Calculated properties

Task: estimate the DFT-r2SCAN result for Ti6CN2 (110) in P42/mnm.
Answer: specific surface energy 2.66 J m⁻²

Q: What does DFT-r2SCAN give for a neutral O vacancy in Ca2GdO3 in P-3m1?
A: The change in net magnetic moment per vacancy is 0.38 μB.

Task: estimate the the study of doping limits (r²SCAN, against HSE06's band edges) result for Ba7SrTi8O24 in I4mm.
Answer: upper limit of the Fermi level under n-type doping, measured down from the CBM -0.93 eV and p-type pinning level E_pin − E_VBM 0.95 eV

Q: What does r²SCAN+rVV10 give for Cu2TiTe3 in C2/m?
A: The ΔH_f is -0.48 eV atom⁻¹.

Q: What does DFT-r2SCAN give for the (100) surface of Cu9Al27SbAs17Se18 in Pmm2?
A: The work function φ is 4.96 eV.

Q: What does DFT-r2SCAN give for Ca3Be2Si4 in C2/m?
A: The density is 2.39 g/cm^3, the decomposition energy (negative if stable) is -18 meV per atom, the cohesive energy E_c is 4.09 eV atom⁻¹ and the density of states at the Fermi energy is 0.26 per eV per atom.

Q: What does r²SCAN+U give for Mo4O4(PO4)5 in Cc?
A: The G is 31 GPa and the Young's modulus E is 79 GPa.

Q: What does HSE06, as a correction to r²SCAN+rVV10 give for the (01-18) surface of CdInSbTe in R3m?
A: The IP (HSE06) is 5.17 eV and the E_vac − E_C (HSE06) is 4.36 eV.